Calculated properties

Q: What does DFT-LDA give for neutral V$_\text{In}$ (site 1 of 2) in ordered In$_{0.5}$Ga$_{0.5}$N (Cc, No. 9) (pure-element reservoirs, 32-atom supercell) (remark: doubtful: it includes the strain energy of another functional's geometry)?
A: The energy of formation is 6.6 eV.

Q: What does DFT (PBEsol) give for neutral H$_\text{i}$ in Ba$_{2}$GeNAs (P2$_{1}$/m, No. 11) (pure-element reservoirs, 40-atom supercell)?
A: The energy of formation is 0.0 eV.

Task: estimate the DFT (PBEsol) result for neutral V$_\text{Na}$ (site 2 of 2) in TlLiNa$_{2}$Cl$_{6}$ (R3, No. 146) (pure-element reservoirs, 40-atom supercell).
Answer: energy of formation 5.0 eV

Task: estimate the TM result for a neutral Sn vacancy (next to 4 Si) in SnSi4C (Cm) (36-atom cell, from the pure elements) (remark: doubtful: it includes the strain energy of another functional's geometry).
Answer: energy of formation 1.0 eV

Task: estimate the DFT-LDA result for neutral Li$_\text{i}$ in ZnLiKTe$_{2}$ (I-4m2, No. 119) (pure-element reservoirs, 25-atom supercell) (remark: doubtful: it includes the strain energy of another functional's geometry).
Answer: energy of formation 0.6 eV

Task: estimate the DFT (PBEsol) result for neutral H$_\text{i}$ in InHf$_{4}$N$_{3}$ (P6$_{3}$/mmc, No. 194) (pure-element reservoirs, 48-atom supercell).
Answer: energy of formation 0.1 eV

Q: What does DFT (r2SCAN) give for neutral V$_\text{Cl}$ in CoSr$_{2}$O$_{2}$Cl$_{2}$ (I4/mmm, No. 139) (pure-element reservoirs, 35-atom supercell) (remark: doubtful: the run may have ended in a false, metastable or unconverged electronic or spin state)?
A: The energy of formation is 4.5 eV.

Q: What does hybrid DFT (HSE06) give for neutral V$_\text{Cd}$ (site 3 of 3) in Hg$_{3}$Cd$_{3}$SeTe$_{5}$ (P1, No. 1) (pure-element reservoirs, 24-atom supercell) (remark: doubtful: it includes the strain energy of another functional's geometry)?
A: The energy of formation is 3.2 eV.

Q: What does PET-OMAD-S (machine-learned potential) give for neutral V$_\text{Cu}$ (site 2 of 3) in Bi$_{8}$Cu$_{3}$La$_{4}$ (P-4m2, No. 115) (pure-element reservoirs, 30-atom supercell)?
A: The energy of formation is 0.0 eV.

Q: What does PET-MAD-S 1.6 (machine-learned potential) give for neutral V$_\text{Ti}$ in Nb$_{2}$Ti (I4/mmm, No. 139) (27-atom cell, Nb-rich growth conditions)?
A: The energy of formation is 2.4 eV.

Q: What does optB88-vdW give for a neutral Cu vacancy in Ba2IrCu (R3m) (28-atom cell, from the pure elements) (remark: doubtful: it includes the strain energy of another functional's geometry)?
A: The energy of formation is 1.5 eV.

Task: estimate the rMS-RPBEl result for neutral Se$_\text{Ag}$ in AgYSrSe$_{3}$ (C2/m, No. 12) (pure-element reservoirs, 36-atom supercell) (remark: doubtful: it includes the strain energy of another functional's geometry).
Answer: energy of formation 1.3 eV

Q: What does PET-OMat-S (machine-learned potential) give for neutral V$_\text{Al}$ (4-fold site) in ordered Mg$_{0.5}$Zn$_{0.5}$Al$_{2}$O$_{4}$ (R3m, No. 160) (pure-element reservoirs, 56-atom supercell)?
A: The energy of formation is 9.2 eV.

Q: What does DFT (PBEsol) give for a neutral Ni vacancy in NiCo2S4 (Fd-3m) (28-atom cell, from the pure elements)?
A: The energy of formation is 1.8 eV.

Task: estimate the hybrid DFT (HSE06) result for a neutral In-on-Zr antisite in ZrAg2In (P4mm) (32-atom cell, from the pure elements) (remark: doubtful: it includes the strain energy of another functional's geometry).
Answer: energy of formation 0.0 eV

Task: estimate the hybrid DFT (HSE06) result for neutral V$_\text{Sr}$ in CdPbSrO$_{2}$Cl$_{2}$ (Cm, No. 8) (pure-element reservoirs, 28-atom supercell) (remark: doubtful: it includes the strain energy of another functional's geometry).
Answer: energy of formation 8.7 eV

Task: estimate the BLYP result for a neutral P-on-In antisite (site 2 of 2) in In2Al2PAs3 (P3m1) (32-atom cell, from the pure elements) (remark: doubtful: it includes the strain energy of another functional's geometry).
Answer: energy of formation 1.6 eV

Task: estimate the DFT (PBEsol) result for neutral V$_\text{Cd}$ in SnCdRb$_{2}$ (Cmcm, No. 63) (pure-element reservoirs, 32-atom supercell).
Answer: energy of formation 1.4 eV

Task: estimate the DFT (r2SCAN) result for a neutral O vacancy (site 4 of 4) in K2Cr2O7 (C2/c) (44-atom cell, from the pure elements) (remark: doubtful: the cell isn't fully relaxed).
Answer: energy of formation 3.2 eV

Q: What does r2SCAN+rVV10 give for neutral V$_\text{Te}$ (site 5 of 6) in a sheet of Bi$_{5}$SbSe$_{3}$Te$_{6}$ (pure-element reservoirs, 30-atom supercell) (remark: doubtful: it includes the strain energy of another functional's geometry)?
A: The energy of formation is 1.9 eV.

Task: estimate the hybrid DFT (HSE06) result for neutral V$_\text{In}$ in ordered In$_{0.5}$Ga$_{0.5}$BN$_{2}$ (I-42m, No. 121) (pure-element reservoirs, 32-atom supercell) (remark: doubtful: it includes the strain energy of another functional's geometry).
Answer: energy of formation 3.5 eV

Q: What does r2SCAN+D3(BJ)-ATM give for neutral Zr$_\text{Al}$ in AlAu$_{2}$Zr$_{3}$ (I4$_{1}$/amd, No. 141) (pure-element reservoirs, 48-atom supercell)?
A: The energy of formation is 1.7 eV.

Task: estimate the hybrid DFT (HSE06) result for neutral V$_\text{Si}$ (5-fold site) in Rh$_{4}$La$_{2}$MgSi$_{3}$ (P-4m2, No. 115) (pure-element reservoirs, 30-atom supercell) (remark: doubtful: it includes the strain energy of another functional's geometry).
Answer: energy of formation 3.2 eV

Q: What does DFT (r2SCAN) give for neutral Rh$_\text{i}$ in Pt$_{7}$Rh$_{2}$La$_{3}$ (C2/m, No. 12) (pure-element reservoirs, 36-atom supercell)?
A: The energy of formation is 1.7 eV.